DFT results

Calculations on an O atom (bonded to 2 In and 1 Ga; 3.11 Å from the defect) at an O vacancy holding one H (charge +1; as H on metal; the missing O was bonded to 2 In, 1 Ga and 1 Zn; nearest metals Ga at 1.8 Å, In at 2.2 Å, In at 2.3 Å, Zn at 2.4 Å and In at 3.6 Å) in InGaZnO4 quenched into the amorphous state at 270 K ps⁻¹ with HSE06 on r2SCAN geometries (remark: such values missed their lab check; a learned potential made the glass) yield a quadrupole coupling C_Q of ¹⁷O of 4.45 MHz.